Computed values

We ran r²SCAN on Ti11Ta7Sn9C12 [P31m] and found that its volume per atom is 14 A^3/atom.

We ran r²SCAN on K8Ba8PaNb7S32 [Pm] and found that its magnetic moment per atom is 0.0 μ_B/atom.

We ran r²SCAN on LaSb3S6 [P21/c] and found that its volume per atom is 26 A^3/atom.

When the (100) facet of OsAsP [Pmn2_1] is calculated with r²SCAN, the surface energy per unit area is 1.9 J/m2.

When VW6MnZn8Al16 [P2/m] is calculated with r2SCAN+rVV10, the rigidity modulus is 108 GPa and the Young's modulus (Y) is 261 GPa.

When Ca3EuCl4F4 [P4mm] is calculated with r²SCAN (remark: the magnetic order is undecided), the magnetic moment per atom is 0.6 μ_B/atom.

We ran r²SCAN on the (110) surface of Er3WN3 [P4/nmm] and found that its surface energy per unit area is 1.6 J/m2.

When Ag15HgCd8Ge7BSe32 [P1] is calculated with HSEsol, the magnetic moment per atom is 0.0 μ_B/atom.